First-principles data

amorphous InGaZnO$_4$ quenched at 270 K/ps, O atom (bonded to 1 In, 2 Ga and 1 Zn; 3.44 Å from the defect) at interstitial H (charge +1; as a hydroxyl; nearest metals Ga at 2.4 Å, Ga at 2.6 Å, In at 2.7 Å, In at 2.8 Å and Ga at 2.9 Å) / LAK on r²SCAN geometries (remark: such values missed their lab check; a learned potential made the glass; the sign means little, as η is near 1) / ¹⁷O quadrupole coupling C_Q (eQV_zz/h) 0.93 MHz
amorphous indium-gallium oxide (3:1 In:Ga), O atom (bonded to 3 In; 3.59 Å from the defect) at an O vacancy holding two H (charge +2; as one H on metal and a hydroxyl; the missing O was bonded to 1 In and 2 Ga; nearest metals In at 1.8 Å, Ga at 1.8 Å, Ga at 2.7 Å, Ga at 2.9 Å and Ga at 3.5 Å) / LAK on r²SCAN geometries (remark: such values missed their lab check; a learned potential made the glass) / ¹⁷O quadrupole coupling C_Q (eQV_zz/h) 2.43 MHz